Calculations on Br⁺ fragment ion production via e⁻ + CHFClBr → CHFCl + Br⁺ + 2e⁻ in the gas phase with ωB97M-V//ωB97X-D3(BJ) yield a reaction threshold energy from thermochemistry at 0 K of 14.41 eV.